{"compound": "TiSi₂", "space_group": "Fddd", "system": "free-standing (111) slab, 0.87 nm thick,, a<b<c axis convention, 14 atomic layers, both sides ending in Si with the cut 0.28 Å above the next Si layer, ordered layer of adsorbed F (4.4 atoms/nm²) on the top surface, evaluated at 300 K for current along [1-10]", "method": "PBEsol on rescaled r2SCAN geometries", "remark": "not checked against measurements; for the clean film: partly reconstructed from the ideal cut", "ballistic conductance normalised by that of the bare film for the same transport direction": 0.775}
{"compound": "three-step thermal ALD of Ru on the Ru(0001) surface with sequential RuH₂(PF₃)₄, O₃ and H₂ exposures", "system": "doses: 10 Pa for 2 s then 100 Pa for 10 s then 100 Pa for 10 s, with 5 s purges", "method": "a mean-field microkinetic model on rev-vdW-DF2 (worse than guessing on published processes)", "remark": "this model missed its lab check; unlimited, CVD-like growth from an endless supply of gas, with solid RuO2 favoured", "net growth per cycle of ruthenium at a deposition temperature of 100 °C [atoms/nm²]": 0.20}
{"compound": "amorphous Ga-Zn-O with Ga:Zn = 1:1", "system": "O atom (of a hydroxyl; neighbours Ga at 1.89 Å (which has 4 O), Ga at 2.15 Å (5 O); H at 0.999 Å; 1.0 Å from the defect) at interstitial H (charge +1; as a hydroxyl; nearest metals Ga at 2.4 Å, Zn at 2.6 Å, Zn at 2.6 Å, Ga at 2.6 Å and Zn at 2.7 Å)", "method": "LAK on r2SCAN geometries", "remark": "such values missed their lab check; a learned potential made the glass", "C_Q (e²qQ/h) of ¹⁷O [MHz]": 6.34, "electric field gradient asymmetry parameter": 0.33}
{"compound": "reactant complex of the gas-phase silylation Ir(acac)(CO)2 + Si2Cl6 → Ir(SiCl3)(CO)2 + SiCl3OC(CH3)(CHC(CH3)(O))", "system": "singlet; acac: acetylacetonate", "method": "ωB97M-V//ωB97X-D3(BJ)", "remark": "not checked against measurements", "ΔH_298 with respect to the isolated reactants [kJ mol⁻¹]": -26.6}